{"compound": "a free-standing (101) film of 8 cation layers cut from polar orthorhombic (Pca21) HfO2", "system": "polar axis c, with 1 × (O replaced by 2 F) on each face per 36 Å² cell", "method": "HSE06 on r2SCAN+rVV10 geometries", "remark": "not checked against measurements; it may have no barrier to the lower form; only metastable; the k-mesh can miss a band edge", "electron affinity of the P+ face measured from the bulk EC [eV]": 2.14, "χ (bulk CBM, P⁻ surface) [eV]": 4.61}
{"compound": "M-phase (P21/c) Hf₀.₅Zr₀.₅O₂ (001) film with 6 layers of metal ions and vacuum on both sides", "system": "Hf and Zr in alternate planes, 2×1 cell, bare", "method": "HSE06 on r2SCAN+rVV10 geometries", "remark": "not checked against measurements; the k-mesh can miss a band edge", "depth of the bulk conduction band minimum below the higher of the two surface vacuum levels [eV]": 3.62, "depth of the bulk conduction band minimum below vacuum on the lower-vacuum-level side [eV]": 3.09}